{"compound": "sapphire (alumina)", "system": "Os-for-Al substitution, charge +3, spin 1, about C1 symmetry, nucleus: Os with 6 O at 1.83 to 1.96 Å, part of the defect and with the most spin", "method": "HSE06 hybrid DFT", "remark": "transition-metal guests' couplings missed their lab check; much of the isotropic part may be the PAW potential's error; the PAW potential made test molecules' isotropic parts too large; the orbital term is left out, and may be large; the isotropic part lacks core polarization; in a test radical the isotropic part was over 25% off the all-electron value", "principal ¹⁸⁹Os hyperfine value (smallest in size) [MHz]": -256, "principal ¹⁸⁹Os hyperfine value (middle in size) [MHz]": -350, "principal ¹⁸⁹Os hyperfine value (largest in size) [MHz]": -381}